Computed values

Formula, Symmetry, Case, Method, Result, measured
InAlAsBi, Pm, -, SevenNet-0 (machine-learned potential), lowest optical phonon at the zone centre (negative if imaginary) 35.11 cm⁻¹, -
BaCaZr2O6, Amm2, -, rigid-ion Morse (force field), lowest optical phonon at the zone centre (negative if imaginary) -68.02 cm⁻¹, -
SnSi5, P-3m1, -, GGA-PBEsol, lowest optical phonon at the zone centre (negative if imaginary) 41.24 cm⁻¹, -
NaInGeF6, F-43m, -, PET-MAD-S 1.6 (machine-learned potential), lowest optical phonon at the zone centre (negative if imaginary) 69.89 cm⁻¹, -
AlPS4, I-4, -, PET-OMAD-S (machine-learned potential), lowest optical phonon at the zone centre (negative if imaginary) 95.24 cm⁻¹, -
rutile NbO2, P4_2/mnm, -, PET-OMat-S (machine-learned potential), lowest optical phonon at the zone centre (negative if imaginary) 100.0 cm⁻¹, -
ScSbSeTe2, -, free-standing 2D crystal, r²SCAN, lowest optical phonon at the zone centre (negative if imaginary) 49.77 cm⁻¹, -
Al2Cu, I4/mmm, at 9 GPa, GGA-PBEsol, lowest optical phonon at the zone centre (negative if imaginary) 189.6 cm⁻¹, -
Sr2InTaN4, C2/m, -, PET-MAD-S 1.6+D3(BJ) (machine-learned potential), lowest optical phonon at the zone centre (negative if imaginary) -170.3 cm⁻¹, -
NiSi, Pmmn, "+1.5% biaxial strain in the (001) plane, other dimensions held", GGA-PBE, lowest optical phonon at the zone centre (negative if imaginary) 164.9 cm⁻¹, -
ZrGeSi4O12, C2, -, MACE-MPA-0+D3(BJ) (machine-learned potential), lowest optical phonon at the zone centre (negative if imaginary) 52.41 cm⁻¹, -
BaAu2Se2, I4/mmm, -, PET-OMat-S (machine-learned potential), lowest optical phonon at the zone centre (negative if imaginary) -68.65 cm⁻¹, -
Li5AsO, F-43m, -, GGA-PBEsol, lowest optical phonon at the zone centre (negative if imaginary) -165.8 cm⁻¹, -
gray antimony (Sb), -, +1.5% biaxial strain in the (0001) plane, GGA-PBEsol, lowest optical phonon at the zone centre (negative if imaginary) 75.45 cm⁻¹, -
ScZrPd4, F-43m, -, PET-OMat-S (machine-learned potential), lowest optical phonon at the zone centre (negative if imaginary) -65.18 cm⁻¹, -
MgHg3O4, Pm, -, SevenNet-0+D3(BJ) (machine-learned potential), lowest optical phonon at the zone centre (negative if imaginary) 14.13 cm⁻¹, -
ThOs2Si2, I4/mmm, -1.5% uniaxial strain along [001], r²SCAN, lowest optical phonon at the zone centre (negative if imaginary) 97.96 cm⁻¹, -
1T-HfS2, P-3m1, +1.12% shear strain between [1-100] and [11-20], optB88-vdW, lowest optical phonon at the zone centre (negative if imaginary) 135.7 cm⁻¹, -
GeZn2O3, P3m1, -, MACE-MPA-0 (machine-learned potential), lowest optical phonon at the zone centre (negative if imaginary) 34.72 cm⁻¹, -
VCoSi, F-43m, -, GGA-PBE, lowest optical phonon at the zone centre (negative if imaginary) 296.5 cm⁻¹, -
PtGe2, Pnnm, -, PET-OMAD-S (machine-learned potential), lowest optical phonon at the zone centre (negative if imaginary) 64.33 cm⁻¹, -
Sn3Si5, P-43m, +1.2% uniaxial strain along [111], MACE-MPA-0 (machine-learned potential), lowest optical phonon at the zone centre (negative if imaginary) 79.21 cm⁻¹, -
δ-WN, -, +1.2% uniaxial strain along [1-100], LDA, lowest optical phonon at the zone centre (negative if imaginary) 480.6 cm⁻¹, -
double perovskite K2AgSbCl6, -, at 4 GPa, GGA-PBEsol, lowest optical phonon at the zone centre (negative if imaginary) -80.30 cm⁻¹, -
Ti7V, P-6m2, -, MACE-MPA-0 (machine-learned potential), lowest optical phonon at the zone centre (negative if imaginary) -41.21 cm⁻¹, -
CdZnTe2, P3m1, +0.75% biaxial strain in the (0001) plane, bond-order (force field), lowest optical phonon at the zone centre (negative if imaginary) 62.44 cm⁻¹, -
AgAlS2, P3m1, -1% uniaxial strain along [1-100], r²SCAN, lowest optical phonon at the zone centre (negative if imaginary) 34.30 cm⁻¹; mean electronic relative permittivity 6.830; long-wavelength refractive index (mean over directions) 2.614, "unstrained AgAlS2 (chalcopyrite, I-42d): refractive index = 2.3"
Hf2ZrTiO8, P-42m, -1.5% biaxial strain in the (001) plane, GGA-PBEsol, lowest optical phonon at the zone centre (negative if imaginary) 98.20 cm⁻¹, -
Hf3S5Se, -, "free-standing 2D crystal, +1.5% biaxial strain in its plane", rev-vdW-DF2, lowest optical phonon at the zone centre (negative if imaginary) 49.20 cm⁻¹, -
Cd2SeTe, R3m, +3% biaxial strain in the (0001) plane, GGA-PBEsol, lowest optical phonon at the zone centre (negative if imaginary) 31.03 cm⁻¹, -
HfCoIr2Si4, Pm, -, PET-OMat-S (machine-learned potential), lowest optical phonon at the zone centre (negative if imaginary) 60.65 cm⁻¹, -
CoTe2, P-3m1, -, rev-vdW-DF2, lowest optical phonon at the zone centre (negative if imaginary) 109.9 cm⁻¹, -